First-principles data

epsilon-AuSn$_2$, isolated Cu solute atom by r²SCAN (remark: it replaces Au; with a chemical potential of -0.29 eV for the replaced atom) → impurity solution energy relative to its pure element 0.41 eV
Ti$_2$AlO in P6$_3$/mmc, isolated Si solute atom by r²SCAN (remark: it replaces Al; with a chemical potential of -0.72 eV for the replaced atom) → impurity solution energy relative to its pure element -1.05 eV
Ti$_6$Si$_2$B in P$\bar{6}$2m, isolated Fe solute atom by r²SCAN (remark: it replaces Ti; with a chemical potential of -0.11 eV for the replaced atom) → impurity solution energy relative to its pure element 0.59 eV
La$_3$Ni$_3$Zn in Cmcm, isolated Al solute atom by r²SCAN (remark: it replaces Zn; with a chemical potential of -0.55 eV for the replaced atom) → impurity solution energy relative to its pure element -0.94 eV
Cu2GeTe3 in Imm2, dilute Se solute by r2SCAN+rVV10 (remark: it replaces Te; with a chemical potential of -0.14 eV for the replaced atom) → impurity solution energy relative to its pure element -0.42 eV
BaAs$_3$ in C2/m, isolated Cu solute atom by r2SCAN+rVV10 (remark: it replaces As; with a chemical potential of -0.2 eV for the replaced atom) → impurity solution energy relative to its pure element 0.84 eV
stannite Cu$_2$HgSnS$_4$, isolated Ga solute atom by r²SCAN (remark: it replaces Sn; with a chemical potential of -0.51 eV for the replaced atom) → impurity solution energy relative to its pure element -1.32 eV
beta-calcium, isolated Sn solute atom by r²SCAN (remark: it replaces Ca) → impurity solution energy relative to its pure element -1.28 eV, solution energy E$_{sol}$ at solute saturation 1.02 eV, volume change -43.1 Å³ per solute atom
Mn$_{23}$C$_6$ in Fm$\bar{3}$m, dilute oxygen incorporated on the carbon sublattice by r²SCAN (remark: with a chemical potential of -0.08 eV for the replaced atom) → impurity solution energy relative to its pure element -1.14 eV
SrPdSn$_3$ in I4mm, isolated Se solute atom by r²SCAN (remark: it replaces Sn; with a chemical potential of -0.09 eV for the replaced atom) → impurity solution energy relative to its pure element -0.75 eV
CaV$_3$Sb$_4$ in Fmmm, isolated Co solute atom by r²SCAN (remark: it replaces V; with a chemical potential of -0.47 eV for the replaced atom) → impurity solution energy relative to its pure element 0.33 eV
alpha-titanium in P6$_3$/mmc, isolated W solute atom by r²SCAN (remark: it replaces Ti) → impurity solution energy relative to its pure element 0.81 eV, solution energy E$_{sol}$ at solute saturation 0.92 eV, volume change -2.4 Å³ per solute atom, vacancy–solute binding energy at the most strongly binding neighbor site 0.15 eV
cementite-type Cr$_3$C, isolated Ag solute atom by r²SCAN (remark: it replaces Cr; with a chemical potential of 0.0 eV for the replaced atom) → impurity solution energy relative to its pure element 2.78 eV
hcp Ru in P63/mmc, dilute Cr solute by r²SCAN (remark: it replaces Ru) → impurity solution energy relative to its pure element 0.21 eV, solution energy E$_{sol}$ at solute saturation 0.21 eV, volume change -0.9 Å³ per solute atom, solute magnetic moment 1.9 μ_B
PtTe in R$\bar{3}$m, isolated Co solute atom by r2SCAN+rVV10 (remark: it replaces Pt; with a chemical potential of -0.08 eV for the replaced atom) → impurity solution energy relative to its pure element 1.14 eV
platinum manganese in P4/mmm, isolated Mg solute atom by r²SCAN (remark: it replaces Mn; with a chemical potential of -1.23 eV for the replaced atom) → impurity solution energy relative to its pure element -1.38 eV